At the SCAN+rVV10 level, monoclinic LiBa2Fe2N3 [C2/c] shows a total magnetic moment per atom of 0.0 μ_B/atom.